We ran PBEsol+D3 on a tin-on-indium substitution (Sn_In) (site 2 of 3) in In3PAs2 (P21, #4) (1-in-12 replacement) (remark: doubtful: it includes the strain energy of another functional's geometry) and found that its energy of substitution is 0.8 eV.
When Ge substituting for Al (site 1 of 3) in RuCu4Al10 (I4/mmm) (1 in 20) is calculated with GGA-PBEsol, the energy of substitution is 0.2 eV.
When a tungsten-on-vanadium substitution (W_V) in Hf2Nb2VC5 (R3m, #160) (1-in-4 replacement) is calculated with HSE, the energy of substitution is 0.7 eV.
When Sr substituting for Bi (site 2 of 2) in GeBi4Te7 (P-3m1) (1 in 16) is calculated with HSE (remark: doubtful: it includes the strain energy of another functional's geometry), the energy of substitution is -2.2 eV.